1. M-phase (P21/c) Hf₀.₅Zr₀.₅O₂ (010) film with 6 layers of metal ions and vacuum on both sides, Hf and Zr in alternate planes, with 1 NH3 taken up on each face per 27 Å² cell: r²SCAN+rVV10 (remark: not checked against measurements; sensitive to the arrangement of H) average cation–NH₂ bond length for NH₂ coordinated to 2 cations on the higher-vacuum-level face 2.23 Å, mean QTAIM charge of NH₂ bonded to 2 cations at the surface with the higher vacuum energy level -0.57 e, average M–O_2c bond length at the higher-vacuum-level surface 2.03 Å, average Bader charge of O bonded to 2 cations at the surface with the higher vacuum level -1.27 e, average M–O_3c bond length at the higher-vacuum-level surface 2.14 Å, average Bader charge of O bonded to 3 cations at the surface with the higher vacuum level -1.33 e